{"compound": "Sr2YFe2GaO7", "space_group": "Cc, no. 9", "method": "r2SCAN+U", "energy separation to the next valence band of the same spin [eV]": 0.00}
{"compound": "Mg3Sn5", "space_group": "P4/mmm, no. 123", "method": "r2SCAN", "ε1 at 633 nm": -32, "ε″(633 nm)": 21}
{"compound": "HfCo3Si2", "space_group": "P6/mmm, no. 191", "method": "r2SCAN", "density of states at the Fermi energy including spin-orbit interaction [per eV per atom]": 0.43, "E_coh with spin-orbit coupling [eV per atom]": 5.43}
{"compound": "V2Pd8As", "space_group": "Immm, no. 71", "method": "r2SCAN", "formation energy [eV per atom]": -0.26}
{"compound": "Ag3BiO4", "space_group": "P-43n, no. 218", "method": "r2SCAN", "DOS at the Fermi level [per eV per atom]": 0.47}
{"compound": "CaNpZr2O8", "space_group": "Cmmm, no. 65", "method": "r2SCAN", "convex hull distance ΔE_hull [meV per atom]": 83, "cohesive energy of the solid [eV per atom]": 6.79, "crystal density [g/cm^3]": 5.94, "ΔEf with SOC [eV per atom]": -3.440}
{"compound": "BaMn2C2", "space_group": "I4/mmm, no. 139", "method": "r2SCAN", "modulus of rigidity (G) [GPa]": 49.5, "Young's modulus E [GPa]": 125, "Poisson's ratio ν": 0.26, "crystal density [g/cm^3]": 5.89, "B [GPa]": 87.2, "A^U": 2.2}
{"compound": "CuMgF5", "space_group": "C2/c, no. 15", "method": "HSE06", "calculated band gap Eg [eV]": 3.55}